Computed values

orthorhombic SrMgCu$_{10}$ (Pmmm, #47), neutral Cu self-interstitial, 24-atom cell, from the pure elements | GGA-PBEsol (remark: doubtful: a reported test of magnetic order or of stability may not show what is said of it) | energy of formation 0.15 eV
triclinic VNCl$_4$ (P$\bar{1}$, #2), neutral Cl-on-N antisite defect, 36-atom cell, from the pure elements | r2SCAN+rVV10 | energy of formation -1.08 eV
monoclinic WTi$_2$SnS$_8$ (C2/m, #12), neutral vacant Ti site, 36-atom cell, from the pure elements | HSE (remark: doubtful: it includes the strain energy of another functional's geometry) | energy of formation 5.89 eV
Cd7S4Se2Te (R3m), neutral Se vacancy (site 2 of 2), 42-atom cell, from the pure elements | DFT-LDA (remark: doubtful: it includes the strain energy of another functional's geometry) | energy of formation 3.13 eV
Sr5Ga5Bi (P-6m2), neutral Bi-on-Ga antisite (12-fold site), 33-atom cell, from the pure elements | r²SCAN | energy of formation 0.90 eV
orthorhombic calcium hafnate (CaHfO$_3$) (Imma, #74), neutral vacant Ca site, 30-atom cell, from the pure elements | vdW-DF (remark: doubtful: it includes the strain energy of another functional's geometry) | energy of formation 9.20 eV
rhombohedral NaLi$_2$InF$_6$ (R3, #146), neutral Li-on-Na antisite defect, 40-atom cell, from the pure elements | r²SCAN | energy of formation -0.08 eV
tetragonal Ti$_3$IrO (I4/mcm, #140), neutral vacant O site, 30-atom cell, from the pure elements | r2SCAN+D3(BJ)-ATM | energy of formation 6.11 eV